Calculated properties

Ge3SSe5 in P31m / rev-vdW-DF2 / elastic stiffness c44: 8.58 GPa / Poisson's ratio (Voigt–Reuss–Hill average): 0.290
Rb2BaSn2Se4 in C2/m / PBEsol+D3 / calculated E_gap: 0.6 eV
ordered Ge1.5Si1.5N4 in R3, under uniaxial strain of +1.5% in the [0001] direction / r²SCAN (remark: doubtful) / hole eff. mass (directional harmonic avg.): 1.332 m_0
Cs3RbK2As2 in P3m1 / TASK / calculated E_gap: 1.8 eV
Ni5Si2 in C2/c / r²SCAN / ρ: 7.657 g/cm3 / average nearest-neighbor distance ⟨dNN⟩: 2.273 Å / cell parameter a: 11.02 Å / b lattice parameter: 5.661 Å / cell length c: 4.863 Å / angle β between the conventional lattice vectors a and c: 90.01 ° [expt.: Ni5Si2 (hexagonal, P321): density = 7.58 g/cm³]
Ag2NiAl4 in R-3m / HSE06 / V/N: 16 Å3/atom
KPH in P1, under uniaxial strain of +3% in the [100] direction / TASK (remark: doubtful) / hole eff. mass (directional harmonic avg.): 2.403 m_0
BaSrCl4 in P4/mmm, +2.4% biaxial strain in the (110) plane, other dimensions held / HSE06 / me*: 0.45 m_0